Relaxed structures from a DFT study of Ir on Co's site at the basal ⟨a⟩ edge dislocation in Co (P63/mmc)

They can include metastable forms and reference structures, such as a clean host or a free molecule. Learned potentials proposed many of the starting structures, and made any amorphous part.

The defect in the perfect supercell (Co255Ir, net moment 422.1 μB), relaxed in RPBE with the first 22 atoms held:
256
Lattice="20.1267 0 0 10.0633 16.312 0 0 0 8.7151" pbc="T T T"
Co 8.805 6.117 0.726
Co 11.321 6.117 0.726
Co 18.869 10.195 0.726
Co 21.385 10.195 0.726
Co 10.063 0 1.453
Co 10.063 4.078 1.453
Co 20.127 12.234 1.453
Co 10.063 2.039 2.905
Co 10.063 6.117 2.905
Co 20.127 10.195 2.905
Co 20.126 14.273 2.905
Co 8.805 6.117 5.084
Co 11.321 6.117 5.084
Co 18.869 10.195 5.084
Co 21.385 10.195 5.084
Co 10.063 0 5.81
Co 10.063 4.078 5.81
Co 20.127 12.234 5.81
Co 10.063 2.039 7.263
Co 10.063 6.117 7.263
Co 20.127 10.195 7.263
Co 20.126 14.273 7.263
Co 3.786 2.045 0.723
Co 6.298 2.041 0.724
Co 8.808 2.04 0.725
Co 11.32 2.039 0.726
Co 13.831 2.04 0.726
Co 16.342 2.044 0.725
Co 1.283 2.074 0.715
Co 18.846 2.074 0.716
Co 3.777 6.122 0.725
Co 6.291 6.119 0.726
Co 13.836 6.117 0.727
Co 16.351 6.12 0.725
Co 18.868 6.121 0.726
Co 21.387 6.121 0.725
Co 6.288 10.192 0.726
Co 8.805 10.192 0.727
Co 11.324 10.191 0.726
Co 13.841 10.191 0.726
Co 16.355 10.195 0.727
Co 23.899 10.195 0.726
Co 8.783 14.239 0.717
Co 11.347 14.237 0.715
Co 13.85 14.268 0.725
Co 16.361 14.273 0.726
Co 18.872 14.273 0.726
Co 21.384 14.272 0.726
Co 23.895 14.271 0.726
Co 26.406 14.268 0.726
Co 2.565 -0.001 1.447
Co 17.563 0 1.449
Co 20.126 4.086 1.45
Ir 0.001 0 1.451
Co 5.049 0.001 1.45
Co 7.555 0.001 1.452
Co 12.571 -0.001 1.452
Co 15.077 -0.001 1.452
Co 2.521 4.087 1.452
Co 5.035 4.081 1.451
Co 7.548 4.079 1.451
Co 12.576 4.078 1.453
Co 15.09 4.08 1.452
Co 17.603 4.087 1.453
Co 5.03 8.156 1.452
Co 7.546 8.156 1.452
Co 10.062 8.155 1.452
Co 12.579 8.153 1.452
Co 15.094 8.156 1.453
Co 17.609 8.157 1.452
Co 20.125 8.157 1.451
Co 22.642 8.158 1.451
Co 7.541 12.224 1.454
Co 10.064 12.225 1.452
Co 12.585 12.225 1.454
Co 15.099 12.231 1.452
Co 17.613 12.234 1.453
Co 22.64 12.233 1.452
Co 25.154 12.232 1.452
Co 2.525 2.043 2.906
Co 5.039 2.041 2.903
Co 7.552 2.041 2.904
Co 12.576 2.038 2.905
Co 15.09 2.039 2.904
Co 17.604 2.042 2.908
Co 20.127 2.074 2.931
Co 5.033 6.118 2.904
Co 7.548 6.117 2.905
Co 12.579 6.116 2.906
Co 15.094 6.117 2.905
Co 17.609 6.123 2.905
Co 20.127 6.121 2.906
Co 22.643 6.122 2.905
Co 7.547 10.191 2.907
Co 10.064 10.191 2.908
Co 12.581 10.19 2.905
Co 15.097 10.195 2.906
Co 17.612 10.196 2.905
Co 22.642 10.196 2.905
Co 25.159 10.195 2.905
Co 10.065 14.241 2.932
Co 12.589 14.271 2.908
Co 15.102 14.272 2.905
Co 17.615 14.273 2.905
Co 22.64 14.272 2.905
Co 25.153 14.271 2.906
Co 27.667 14.268 2.909
Co 3.787 0.001 3.629
Co 6.297 0 3.63
Co 8.807 0 3.631
Co 11.319 -0.001 3.632
Co 13.829 -0.001 3.632
Co 16.339 -0.001 3.632
Co 3.777 4.079 3.629
Co 6.291 4.079 3.63
Co 8.805 4.079 3.63
Co 11.319 4.078 3.632
Co 13.834 4.077 3.631
Co 16.348 4.079 3.631
Co 18.862 4.087 3.631
Co 21.389 4.087 3.632
Co 6.288 8.155 3.632
Co 8.804 8.154 3.63
Co 11.32 8.154 3.63
Co 13.836 8.156 3.631
Co 16.351 8.158 3.631
Co 18.867 8.159 3.63
Co 21.383 8.157 3.629
Co 23.899 8.158 3.63
Co 8.801 12.226 3.633
Co 11.327 12.225 3.632
Co 13.841 12.233 3.631
Co 16.355 12.234 3.632
Co 18.869 12.234 3.631
Co 21.383 12.234 3.631
Co 23.898 12.232 3.631
Co 26.412 12.232 3.632
Co 1.28 0 3.668
Co 18.847 -0.001 3.667
Co 1.264 2.045 5.091
Co 3.78 2.041 5.082
Co 6.295 2.041 5.082
Co 8.808 2.04 5.083
Co 11.32 2.039 5.084
Co 13.834 2.04 5.084
Co 16.347 2.041 5.084
Co 18.864 2.043 5.091
Co 3.774 6.119 5.082
Co 6.29 6.117 5.083
Co 13.837 6.117 5.084
Co 16.352 6.119 5.083
Co 18.868 6.122 5.085
Co 21.384 6.123 5.086
Co 6.289 10.194 5.085
Co 8.807 10.191 5.087
Co 11.324 10.191 5.086
Co 13.839 10.193 5.083
Co 16.354 10.196 5.084
Co 23.901 10.194 5.084
Co 8.802 14.269 5.093
Co 11.327 14.268 5.091
Co 13.845 14.271 5.083
Co 16.359 14.273 5.084
Co 18.872 14.273 5.083
Co 21.384 14.272 5.084
Co 23.898 14.272 5.084
Co 26.412 14.271 5.085
Co 0 0 5.811
Co 2.531 -0.001 5.808
Co 5.041 0 5.808
Co 7.552 0.001 5.809
Co 12.575 0 5.81
Co 15.086 -0.001 5.809
Co 17.595 0 5.81
Co 2.518 4.084 5.807
Co 5.032 4.079 5.808
Co 7.548 4.079 5.808
Co 12.577 4.078 5.81
Co 15.091 4.08 5.809
Co 17.607 4.083 5.808
Co 20.125 4.082 5.806
Co 5.031 8.156 5.809
Co 7.547 8.154 5.809
Co 10.062 8.153 5.809
Co 12.578 8.154 5.809
Co 15.094 8.156 5.809
Co 17.609 8.158 5.809
Co 20.125 8.159 5.808
Co 22.642 8.158 5.808
Co 7.544 12.229 5.809
Co 10.063 12.229 5.808
Co 12.582 12.229 5.809
Co 15.097 12.233 5.809
Co 17.612 12.234 5.809
Co 22.641 12.233 5.809
Co 25.156 12.233 5.81
Co 2.527 2.045 7.258
Co 5.04 2.042 7.26
Co 7.552 2.041 7.261
Co 12.576 2.04 7.262
Co 15.088 2.041 7.262
Co 17.602 2.045 7.26
Co 20.128 2.044 7.261
Co 5.033 6.118 7.26
Co 7.548 6.118 7.262
Co 12.579 6.116 7.262
Co 15.094 6.118 7.262
Co 17.609 6.122 7.262
Co 20.126 6.123 7.262
Co 22.645 6.121 7.262
Co 7.545 10.191 7.263
Co 10.064 10.189 7.263
Co 12.583 10.189 7.263
Co 15.097 10.195 7.262
Co 17.612 10.196 7.263
Co 22.643 10.195 7.262
Co 25.157 10.194 7.262
Co 10.066 14.268 7.263
Co 12.59 14.268 7.26
Co 15.103 14.271 7.261
Co 17.616 14.273 7.262
Co 22.64 14.271 7.262
Co 25.153 14.271 7.263
Co 27.667 14.267 7.262
Co 1.287 0 7.952
Co 3.789 0 7.984
Co 6.298 0.001 7.987
Co 8.807 0.001 7.988
Co 11.318 -0.001 7.989
Co 13.828 -0.001 7.988
Co 16.337 0 7.987
Co 18.84 -0.001 7.954
Co 3.776 4.083 7.987
Co 6.291 4.081 7.987
Co 8.805 4.079 7.988
Co 11.319 4.078 7.989
Co 13.833 4.08 7.989
Co 16.349 4.081 7.988
Co 18.866 4.088 7.982
Co 21.385 4.087 7.98
Co 6.287 8.155 7.988
Co 8.804 8.155 7.988
Co 11.32 8.153 7.988
Co 13.836 8.153 7.988
Co 16.351 8.158 7.988
Co 18.867 8.158 7.987
Co 21.384 8.157 7.987
Co 23.899 8.157 7.987
Co 8.804 12.224 7.984
Co 11.323 12.223 7.982
Co 13.839 12.229 7.988
Co 16.355 12.234 7.989
Co 18.869 12.233 7.989
Co 21.383 12.233 7.989
Co 23.898 12.232 7.988
Co 26.413 12.23 7.989
